[r²SCAN] Rh6PdPt (P4/mmm): number of electrons in occupied 4d states per Rh atom = 8.2, Rh 4d-band center vs. EF (occupied states) = -2.91 eV, number of electrons in occupied 4d states per Pd atom = 9.1, Pd 4d-band center vs. EF (occupied states) = -3.61 eV, number of electrons in occupied 5d states per Pt atom = 8.8, Pt 5d-band center vs. EF (occupied states) = -4.25 eV